First-principles data

Zr$_{3}$Ge$_{2}$SiN$_{8}$ (space group Imm2, #44), neutral N-site vacancy (VN) (next to 1 Ge and 3 Zr), supercell size: 28 atoms, reference: pure elements | DFT-HSE06 (remark: doubtful: it includes the strain energy of another functional's geometry) | defect formation energy: 3.03 eV